[r2SCAN+rVV10 with HSE06 band edges] bilayer with MgAl2S4 on top of MgAl2Se4: electron barrier from the lower sheet into the upper = 0.344 eV
[r2SCAN+rVV10 with HSE06 band edges] hexagonal CaIn2P2(10-10)/cubic GeTe(100): valence offset (film less substrate) = 0.554 eV, conduction offset (film less substrate) = 1.41 eV
[r2SCAN+rVV10] B2 PrCd(100) on top of B1 ThSe(100): work of separation = 1.43 J/m², shortest distance across = 2.87 Å, contact potential = 0.350 eV
[r2SCAN+rVV10] cubic Fe(100) on top of tetragonal Cu2ZnGeSe4(001): shortest distance across = 2.40 Å, interface dipole = -0.838 eV
[r2SCAN+rVV10] 1L Bi2Te3 contacted by AuIn2(111): unrelaxed work of separation = 0.475 J/m², spacing = 2.72 Å, work function of the contact = 4.20 eV, change of vacuum level on adding the sheet = 0.128 eV
[r2SCAN+rVV10 with HSE06 band edges] HfO2(010) (Pbca)/orthorhombic Si2N2O(110): valence offset (film less substrate) = -0.879 eV, conduction offset (film less substrate) = -1.52 eV
[r2SCAN+rVV10 with HSE06 band edges] monoclinic TiS3(001)/cubic Si(111): valence offset (film less substrate) = 0.292 eV, conduction offset (film less substrate) = 0.263 eV
[r2SCAN+rVV10 with HSE06 band edges] I-42m Cu2CdSiTe4(110) on P3221 SiO2(01-11): valence offset (film less substrate) = 5.32 eV